{"formula": "monoclinic Sn4S3Se2Te3", "sg": "Cm, monoclinic", "xc": "r2SCAN", "density of states within about 0.4 eV of the Fermi level [states/eV per atom]": 0.176}